Calculated properties

Calculations on Ni₂Ge (space group #194) (ε_biax = +1% in the (0001) plane) with PBE yield a strain normal to the (0001) plane of -0.664 %. Calculations on Ti₃Ta₂NbC₆ (space group #156) (ε_biax = +1.6% in the (0001) plane) with PBEsol yield a strain normal to the (0001) plane of -1.032 %. Calculations on GeSiO₄ (space group #150) (ε_biax = +2% in the (0001) plane) with r2SCAN yield a strain normal to the (0001) plane of -0.521 %. With PBE, we obtain for Pb5Zr3Ti2O15 (space group R3m) (-2.4% biaxial strain in the (0001) plane) a strain normal to the (0001) plane of 1.741 %. With PBEsol, we obtain for Na₃Cl₂Br (space group #187) (ε_biax = +3% in the (0001) plane) a strain normal to the (0001) plane of -1.169 %. Calculations on WMoS₄ (space group #160) (ε_biax = +1.5% in the (0001) plane) with PBE+D3(BJ) yield a strain normal to the (0001) plane of -0.756 %. With PBE+D3(BJ), we obtain for CdI2-type HfSe₂ (ε_biax = -0.5% in the (0001) plane) a strain normal to the (0001) plane of 0.185 %. Calculations on O3-NaScO₂ (space group #166) (ε_biax = +4.5% in the (0001) plane) with PBEsol yield a strain normal to the (0001) plane of -2.086 %. With PBEsol, we obtain for KCd₄P₃ (space group #166) (ε_biax = +3% in the (0001) plane) a strain normal to the (0001) plane of -2.534 %. Calculations on TiSi3C4 (space group P3m1) (+0.8% biaxial strain in the (0001) plane) with PBEsol yield a strain normal to the (0001) plane of -0.303 %. With r2SCAN, we obtain for TaN (space group P63/mmc) (-3% biaxial strain in the (0001) plane) a strain normal to the (0001) plane of 1.121 %. With PBE, we obtain for TaNbC₂ (space group #166) (ε_biax = +1.5% in the (0001) plane) a strain normal to the (0001) plane of -1.055 %.